First-principles data

| Formula | Symmetry | Case | Functional | Remark | Result |
|---|---|---|---|---|---|
| h-BN | P63/mmc | C on N's site next to O on N's site, at the measured lattice, charge +1, spin 1/2, about Cs symmetry | r²SCAN on HSE06 geometries | - | net spin on all the B atoms 0.11 electrons; net spin on all the C atoms 0.57 electrons; net spin on all the N atoms 0.31 electrons; net spin on all the O atoms 0.01 electrons |
| 3C-silicon carbide | - | B–B complex (B(C)–B(Si)), 3C polytype, charge state +1, S = 1/2, approximately Cs symmetry | r²SCAN on HSE06 geometries | probably depends on the cell's size | net spin on all the B atoms 0.22 electrons; net spin on all the C atoms 0.65 electrons; net spin on all the Si atoms 0.13 electrons |